Q: What does BEEF-vdW give for a neutral Ni-on-Zr antisite in ZrNbNiP [#11] (periodic cell with 32 atoms)?
A: The density of states within about 0.4 eV of the Fermi level is 0.746 states/eV per atom.

Q: What does DFT (r2SCAN) give for a neutral Pd-on-Sb antisite (4-fold site) in UPdSb2 [P4/nmm] (32-atom cell)?
A: The density of states within about 0.4 eV of the Fermi level is 0.669 states/eV per atom, the net spin moment of the cell is 0.048 μB and the largest spin moment on one atom is 2.334 μB.

Task: estimate the hybrid DFT (HSE06) result for an In dopant on a Sb site (site 1 of 2) in Ca8BiSb5 [#82] (on 1 of 10 sublattice sites).
Answer: density of states within about 0.4 eV of the Fermi level 0.143 states/eV per atom

Task: estimate the DFT (LDA) result for TiRh4Al3 [#123].
Answer: density of states within about 0.4 eV of the Fermi level 0.576 states/eV per atom

Task: estimate the DFT (r2SCAN) result for Zn substituting for Ag in Mg2NiAg [P4/mmm] (1 in 8).
Answer: density of states within about 0.4 eV of the Fermi level 0.407 states/eV per atom

Q: What does WC give for WRhNi2 [P4/mmm]?
A: The density of states within about 0.4 eV of the Fermi level is 1.076 states/eV per atom.

Q: What does HISS give for MoAl5 [R32]?
A: The density of states within about 0.4 eV of the Fermi level is 0.228 states/eV per atom.

Task: estimate the DFT (PBEsol) result for a neutral V-on-Ta antisite in TaVRh6 [P4/mmm] (32-atom cell).
Answer: density of states within about 0.4 eV of the Fermi level 0.673 states/eV per atom

Q: What does hybrid DFT (HSE06) give for a neutral Ga-on-Si antisite in Sc5Ga2Si [#69] (periodic cell with 32 atoms)?
A: The density of states within about 0.4 eV of the Fermi level is 0.649 states/eV per atom.

Task: estimate the DFT (PBEsol) result for Ca substituting for Ba in Ba4SrB3N6 [Im-3m] (1 in 8).
Answer: density of states within about 0.4 eV of the Fermi level 0.430 states/eV per atom

Q: What does DFT (r2SCAN) give for Sr2Pt4Zn3Al [#115]?
A: The density of states within about 0.4 eV of the Fermi level is 0.316 states/eV per atom.

Q: What does hybrid DFT (HSE06) give for Ta4CdRh11 [#40] (pair in the far arrangement)?
A: The density of states within about 0.4 eV of the Fermi level is 0.398 states/eV per atom.

Task: estimate the revTPSS result for Ta4CN3 [#187].
Answer: density of states within about 0.4 eV of the Fermi level 0.359 states/eV per atom

Q: What does DFT (LDA) give for a Ga dopant on an Al site (site 1 of 2) in D022 VAl3 (on 1 of 27 sublattice sites)?
A: The density of states within about 0.4 eV of the Fermi level is 0.306 states/eV per atom.

Task: estimate the r2SCAN+rVV10 result for a vanadium dopant on a Mn site in Sc2MnRh5B2 [#127] (on 1 of 4 sublattice sites) (remark: not the ground state).
Answer: density of states within about 0.4 eV of the Fermi level 0.331 states/eV per atom, spin polarisation near the Fermi level 27.47 %, net spin moment of the cell 13.62 μB and largest spin moment on one atom 4.060 μB

Task: estimate the DFT (PBEsol) result for a S dopant on an As site in NiAs-type AlAs [#194] (doped with 8.33% sulfur).
Answer: density of states within about 0.4 eV of the Fermi level 0.161 states/eV per atom